Simulation summary

A neutral Se vacancy in Cd4S3Se (Pm) (32-atom cell) was studied in HSE06, where its mean radial displacement of the defect's first coordination shell (positive outward) equals -0.254 angstrom and its max. displacement of host atoms equals 0.702 angstrom.
The (110) surface of Hf2TaRu (P4/mmm) (9.1 Å film) was studied in HSE06, where its vacuum work function equals 4.28 eV.
Within HSE06, the (001) surface of V4CuTe8 (F-43m) (10.7 Å film) is found to have a net magnetic moment μ of 0.47 μB per atom.
Within SevenNet-l3i5 (machine-learned potential), the (0001) facet of hexagonal intermetallic La3Co3Bi (P63/m) (4.2 Å thick film) is found to have a surface energy σ of 0.60 J/m^2.